Q: What does hybrid DFT (HSE06) give for yttrium disulfide (YS₂) in P2₁/c, no. 14 (temperature: 300)?
A: The lattice thermal cond. κ_latt ∥ c (T = 300 K, HSE06, Boltzmann eq.) is 2.77 W/m-K.